crystal & symmetry & case & theory & result \\
\hline
I-copper(I) tetrathiomolybdate & I4̄2m & - & r2SCAN+rVV10 & highest lattice vibrational frequency 469 cm⁻¹; highest Γ-point LO phonon wavenumber 469 cm⁻¹; average phonon frequency 232 cm⁻¹; first-moment Debye temperature 444 K; largest gap in the phonon spectrum 139 cm⁻¹; zero-point vibrational energy 43.1 meV per atom \\
Sn₂ZrSe₄ & Pbam & free holes & HSE06 with spin–orbit coupling & (PF/τ)_max (300 K) 5.7 ×10¹⁰ W/(m K² s); (PF/τ)_max (600 K) 16 ×10¹⁰ W/(m K² s); (PF/τ)_max (900 K) 27 ×10¹⁰ W/(m K² s) \\
Nb₂B₃ & Cmcm & at 300 K & DFT-r2SCAN & median free path of the heat carriers 200 nm; median group velocity of heat-carrying phonons 4.3 km/s; thermal-conductivity-weighted median phonon lifetime 43 ps \\
Ba₂OI₂ & Ibam & free holes & r2SCAN with spin–orbit coupling & Seebeck coefficient at 900 K and a carrier concentration of 1e+18 cm⁻³ 765 μV K⁻¹; Seebeck coefficient at 900 K and a carrier concentration of 1e+19 cm⁻³ 567 μV K⁻¹; Seebeck coefficient at 900 K and a carrier concentration of 1e+20 cm⁻³ 371 μV K⁻¹; Seebeck coefficient at 900 K and a carrier concentration of 1e+21 cm⁻³ 185 μV K⁻¹ \\